DFT results

ordered Hf0.5Zr0.5O2 in Pc, No. 7, complex of scandium on the hafnium site and titanium on the hafnium site, polar orthorhombic phase, Hf and Zr in alternate (001) planes, charge 0, spin 1/2, about C1 symmetry, nucleus: O with 1 Ti at 1.86 Å, 1 Zr at 2.26 Å and 1 Hf at 2.41 Å, 2.4 Å from the atom with the most spin | PBEsol on HSE06 geometries (remark: a lower, rearranged state exists; the sign means little, as η is near 1) | nuclear quadrupole coupling constant of ¹⁷O 2.47 MHz
alpha-aluminum(III) oxide, complex of carbon on the oxygen site and lanthanum on the aluminum site, charge +1, spin 1/2, about C1 symmetry, nucleus: O with 3 Al at 1.82 to 2.14 Å, 2.35 Å from the atom with the most spin | r²SCAN on HSE06 geometries (remark: this charge is never the stable one) | nuclear quadrupole coupling constant of ¹⁷O 2.38 MHz | integrated spin magnetization in the atom's Voronoi volume 0.128 electrons
baddeleyite-type hafnium(IV) oxide, complex of silicon on the hafnium site and titanium on the hafnium site, charge -1, spin 1/2, about C1 symmetry, nucleus: O with 1 Ti at 2.07 Å and 3 Hf at 2.17 to 2.26 Å, 2.07 Å from the atom with the most spin | PBEsol on HSE06 geometries (remark: the sign means little, as η is near 1) | nuclear quadrupole coupling constant of ¹⁷O 0.72 MHz
zircon-type hafnium(IV) silicate, complex of lanthanum on the hafnium site and lanthanum on the hafnium site, charge -1, spin 1/2, about C2h symmetry, nucleus: O with 1 Si at 1.60 Å, 1 Hf at 2.09 Å and 1 La at 2.50 Å, 2.47 Å from the atom with the most spin, mean of 2 alike | DD-PBE0 on HSE06 geometries (remark: the sign means little, as η is near 1) | nuclear quadrupole coupling constant of ¹⁷O 3.09 MHz
magnesium monoxide (MgO), complex of titanium on the magnesium site and a hydrogen interstitial, charge 0, spin 1/2, about Cs symmetry, nucleus: O with 5 Mg at 2.00 to 2.25 Å, 1 H at 2.01 Å and 1 Ti at 2.18 Å, 2.18 Å from the atom with the most spin | DD-PBE0 on HSE06 geometries (remark: the sign means little, as η is near 1) | nuclear quadrupole coupling constant of ¹⁷O -1.20 MHz
monoclinic zirconium(IV) oxide in P2_1/c, No. 14, iron on the zirconium site, charge -2, spin 2, about C1 symmetry, nucleus: O with 2 Zr at 1.99 to 2.07 Å and 1 Fe at 2.11 Å, 2.11 Å from the atom with the most spin | r²SCAN on HSE06 geometries | nuclear quadrupole coupling constant of ¹⁷O -1.05 MHz | integrated spin magnetization in the atom's Voronoi volume 0.042 electrons
beta-gallium sesquioxide, complex of iron on the gallium site and germanium on the gallium site, charge 0, spin 2, on the Ga site with 4 O at a mean 1.84 Å and the Ga site with 6 O at a mean 2.00 Å, about C1 symmetry, nucleus: O with 3 Ga at 1.85 to 2.06 Å and 1 Fe at 2.09 Å, 2.09 Å from the atom with the most spin, mean of 2 alike | DD-PBE0 on HSE06 geometries (remark: the sign means little, as η is near 1) | nuclear quadrupole coupling constant of ¹⁷O 3.28 MHz
cubic yttrium sesquioxide, tin on the yttrium site, charge -2, spin 1/2, on the Y site with 6 O at a mean 2.28 Å, about C3 symmetry, nucleus: O with 4 Y at 2.25 to 2.32 Å, 5.57 Å from the atom with the most spin, mean of 3 alike | r²SCAN on HSE06 geometries (remark: this charge is never the stable one) | nuclear quadrupole coupling constant of ¹⁷O -0.97 MHz | integrated spin magnetization in the atom's Voronoi volume 0.003 electrons
rutile tin(IV) oxide, complex of aluminum on the tin site and aluminum on the tin site, charge 0, spin 1, about C1 symmetry, nucleus: O with 1 Al at 2.11 Å and 2 Sn at 2.23 to 2.26 Å, 2.78 Å from the atom with the most spin | r²SCAN on HSE06 geometries | nuclear quadrupole coupling constant of ¹⁷O -9.71 MHz | integrated spin magnetization in the atom's Voronoi volume 0.749 electrons
ZrSiO4 in I41/amd, Y on Zr's site next to interstitial H, charge -1, spin 1/2, about C1 symmetry, nucleus: O with 1 Si at 1.61 Å and 2 Zr at 2.18 to 2.20 Å, 2.2 Å from the atom with the most spin | r²SCAN on HSE06 geometries (remark: this charge is never the stable one; the sign means little, as η is near 1) | nuclear quadrupole coupling constant of ¹⁷O -2.51 MHz